First-principles data

- clean GaN(10-10), reaction B(C2H5)3(g) → B(C2H5)2* + C2H5* (dissociative adsorption; B(C2H5)2 goes to the N atom and C2H5 to the Ga atom) at two top atoms that surface each other across a trough (bare Ga and bare N), 1.32 nm² cell: r²SCAN+rVV10 B-N distance at the transition state (a bond that the reaction forms) 1.59 Å, C-Ga distance at the transition state (a bond that the reaction forms) 2.19 Å, B-C distance at the transition state (a bond that the reaction breaks) 2.00 Å, lower bound on the transition state's imaginary frequency 355 cm-1